Simulation summary

According to HISS, NaBZrO4 in I-4 has a volume of 13.7 Å³/atom.
At the mBEEF level, ScZrCoZn in P4mm (+3% shear strain between [001] and [100]) shows a density of states within about 0.2 eV of the Fermi level of 0.703 states/eV per atom, a mean Fermi velocity of 2.894 10⁵ m/s, a spin polarisation near the Fermi level of -1.11 % and a largest spin moment on one atom of 1.509 μB.
According to GGA-PBEsol, Mg3HfZr2Ir3Al3 in #44 has an energy of formation of -0.63 eV/atom.
At the GGA-PBEsol level, YRuPdSi2 in I-4m2 shows an elastic constant C33 of 273.5 GPa, an elastic constant C44 of 91.27 GPa, a Drude plasma energy (mean over directions) of 4.168 eV, a Drude plasma energy (in the basal plane) of 3.630 eV, a Drude plasma energy (along c) of 5.076 eV and a resistivity times mean free path, ρλ (mean over directions) of 15.26 10⁻¹⁶ Ω m².